DFT results

Crystal	Symmetry	Case	Functional	Remark	Result
Rb2LiVBr6	P-3m1	neutral Li interstitial, 30-atom cell	HSE06 hybrid DFT	-	total spin moment ms of the cell 7 Bohr magnetons; maximum spin magnetic moment on a single atom 2.317 Bohr magnetons
orthorhombic Ni₂LaGeN	Cmcm	-	r2SCAN meta-GGA	-	average volume per atom 14.6 A^3/atom
orthorhombic Sc₃Mg₅	Cmmm	neutral Sc-site vacancy (8-fold site), 32-atom cell	r2SCAN meta-GGA	-	D(E) averaged from about 0.4 eV below to about 0.4 eV above EF 0.838 states/eV per atom
triclinic ferric arsenate	P1̄	neutral O-site vacancy (site 2 of 4), 36-atom cell	r2SCAN+rVV10	-	total spin moment ms of the cell 0.000 Bohr magnetons; maximum spin magnetic moment on a single atom 3.954 Bohr magnetons
As4Se3	R-3m	Si substituting for As (3-fold site), 1 in 28	rVV10	doubtful	total spin moment ms of the cell 0.345 Bohr magnetons; maximum spin magnetic moment on a single atom 0.042 Bohr magnetons
rhombohedral MoTi₄C₅	R3̄m	C-site Si (site 1 of 3), 1 in 20	BEEF-vdW	doubtful: it includes the strain energy of another functional's geometry	energy of substitution 3.34 eV
tetragonal GaPd₂Ti₂Sb	I4̄2d	-	DFT-LDA	-	hole eff. mass (directional harmonic avg.) 1.036 m0
orthorhombic IrMn₃Ti₃Hf	Pmmm	-	SevenNet-0 (machine-learned potential)	-	VRH shear modulus G 51.81 GPa; Young's modulus (Voigt–Reuss–Hill average) 142.4 GPa; ω_max(Γ) of the simulation cell 290.8 1/cm; ΔE_mix vs. Pmmm Hf₄Mn₃Ir and Pmmm Ti₄Mn₃Ir 41.00 meV per atom; Poisson's ratio νH in the Hill approximation 0.374; polycrystalline longitudinal elastic wave velocity vl 5.101 km s⁻¹